DFT results

## CuI (P3m1, no. 156)
r2SCAN+rVV10, at 0 K, by one route results
Psp: 6.5 μC cm⁻²